Computed values

Formula & Symmetry & Case & Theory & Remark & Result \\
\hline
Fe5Pt4 & I4/mmm & - & r²SCAN+DMFT at 600 K with a fixed double counting, paramagnetic, with an assumed rate for phonons & - & resistivity at 600 K by DMFT 75 μΩ cm; paramagnet's Seebeck coefficient at 600 K by DMFT -5 μV/K \\
Ba2LaMn2O7 & I4/mmm & - & PBEsol+DMFT at 600 K, paramagnetic, with an assumed rate for phonons & - & resistivity at 600 K by DMFT 974 μΩ cm; Seebeck coefficient at 600 K by DMFT -3.6 μV/K \\
D019 Fe3Ge & P63/mmc & - & r²SCAN+DMFT at 600 K with a fixed double counting, paramagnetic, with an assumed rate for phonons & - & resistivity at 600 K by DMFT 107 μΩ cm; Seebeck coefficient at 600 K by DMFT 0.1 μV/K \\
Mn$_5$Fe$_5$Ga$_2$ & C2/m & - & r²SCAN+DMFT at 600 K with a fixed double counting, paramagnetic, with an assumed rate for phonons & - & resistivity at 600 K by DMFT 123 μΩ cm; Seebeck coefficient at 600 K by DMFT -2 μV/K \\
Fe$_2$Co$_3$Ge & P$\bar{3}$m1 & - & r²SCAN+DMFT at 600 K with a fixed double counting, paramagnetic, with an assumed rate for phonons & - & resistivity at 600 K by DMFT 153 μΩ cm; Seebeck coefficient at 600 K by DMFT -25.5 μV/K \\
Mo6Fe11C5 & C2/m & - & r²SCAN+DMFT at 600 K with a fixed double counting, paramagnetic, with an assumed rate for phonons & - & resistivity at 600 K by DMFT 92 μΩ cm; paramagnet's Seebeck coefficient at 600 K by DMFT 1 μV/K \\
Fe2Ga & Pnma & - & r²SCAN+DMFT at 600 K with a fixed double counting, paramagnetic, with an assumed rate for phonons & - & resistivity at 600 K by DMFT 125 μΩ cm; paramagnet's Seebeck coefficient at 600 K by DMFT -3 μV/K \\
Fe$_6$CoSi & R$\bar{3}$m & double counting: fixed, bands: r2scan, kelvin: 600 & r²SCAN+DMFT at 600 K with a fixed double counting, paramagnetic, with an assumed rate for phonons & - & resistivity at 600 K by DMFT 99.4 μΩ cm; paramagnet's Seebeck coefficient at 600 K by DMFT 5 μV/K \\
orthorhombic La4310 & Cmce & - & r²SCAN+DMFT at 600 K, paramagnetic, with an assumed rate for phonons & - & resistivity at 600 K by DMFT 548 μΩ cm; Seebeck coefficient at 600 K by DMFT -23.1 μV/K \\
Mn$_5$Ge$_3$ & P6$_3$/mcm & - & r²SCAN+DMFT at 600 K with a fixed double counting, paramagnetic, with an assumed rate for phonons & - & resistivity at 600 K by DMFT 199 μΩ cm; paramagnet's Seebeck coefficient at 600 K by DMFT -4 μV/K \\
V3Mn3Si2 & R3m & double counting: fixed, bands: r2scan, kelvin: 600 & r²SCAN+DMFT at 600 K with a fixed double counting, paramagnetic, with an assumed rate for phonons & with mostly assumed scattering & resistivity at 600 K by DMFT 140 μΩ cm \\
HfFeAl & Cmcm & double counting: fixed, bands: r2scan, kelvin: 600 & r²SCAN+DMFT at 600 K with a fixed double counting, paramagnetic, with an assumed rate for phonons & - & resistivity at 600 K by DMFT 99 μΩ cm \\
ThCo3 & R-3m & - & r²SCAN+DMFT at 600 K with a fixed double counting, paramagnetic, with an assumed rate for phonons & with mostly assumed scattering & resistivity at 600 K by DMFT 95 μΩ cm \\
YCoGe & Pnma & - & r²SCAN+DMFT at 600 K with a fixed double counting, paramagnetic, with an assumed rate for phonons & with mostly assumed scattering & resistivity at 600 K by DMFT 125 μΩ cm; paramagnet's Seebeck coefficient at 600 K by DMFT -6 μV/K \\
HoFeCo & Imma & - & r²SCAN+DMFT at 600 K with a fixed double counting, paramagnetic, with an assumed rate for phonons & - & resistivity at 600 K by DMFT 126 μΩ cm \\
Bi$_5$Ir$_2$O$_{12}$ & C2/m & - & r²SCAN+DMFT at 600 K, paramagnetic, with an assumed rate for phonons & with mostly assumed scattering & resistivity at 600 K by DMFT 423 μΩ cm; Seebeck coefficient at 600 K by DMFT 20.4 μV/K \\